First-principles data

Formula; Space group; Case; Functional; Result
monoclinic Zr4N3; C2/m; -; DFT-PBEsol; magnetic moment per atom 0.00 μB/atom
orthorhombic Co6GeB2; Immm; single nickel impurity atom; DFT-r2SCAN; "enthalpy of solution of Ni -0.20 eV; dissolution energy of nickel at saturation 0.12 eV; Ni impurity relaxation volume Ω_rel 0.1 Å³"
triclinic W2SmLiO8; P-1; -; DFT-r2SCAN; "shear modulus of elasticity 45 GPa; tensile modulus 115 GPa"
Y3GaTe2; Immm; -; DFT-r2SCAN; incompressibility 60 GPa
monoclinic PbRb3F6; P2_1/c; -; DFT-HSE06; enthalpy of formation -2.54 eV per atom
trigonal Bi4Pt3Se2; P31m; -; r2SCAN+rVV10; "density 11.88 g/cm³; energy above the convex hull of competing phases 68 meV per atom; atomization energy per atom 4.06 eV per atom; DOS at the Fermi level 0.32 per eV per atom"
cubic AlAgMg2; Fm-3m; (110) slab; DFT-r2SCAN; γ_surf 0.72 J/m^2
Zr3GeN2; P63/mmc; (10-12) surface; DFT-r2SCAN; WF 3.55 eV